DFT results

Task: estimate the r2SCAN result for a Zn atom (bonded to 5 O at 1.97 to 2.17 Å) in amorphous InGaZnO$_{4}$ (non-defective cell, melt-quench realization 8) (remark: such values missed their lab check; a learned potential made the glass).
Answer: ⁶⁷Zn quadrupolar coupling constant C_Q -14.7 MHz and asymmetry parameter η of the electric field gradient tensor 0.72